Crystal, System, Method, Remark, C_Q (e²qQ/h) of ¹⁷O [MHz], Asymmetry parameter η of the electric field gradient tensor
a-InGaZnO4 (cooling rate 3 K/ps), "O atom (bonded to 1 In and 2 Ga; to 2 In and 2 Ga without the defect; 3.23 Å from the defect) at an O vacancy holding two H (charge +2; as one H on metal and a hydroxyl; the missing O was bonded to 3 Ga; nearest metals Ga at 1.6 Å, Ga at 2.1 Å, Ga at 2.7 Å, Ga at 2.9 Å and In at 3.4 Å)", r2SCAN meta-GGA, such values missed their lab check; a learned potential made the glass; includes a lasting rearrangement of the glass, 3.39, 0.38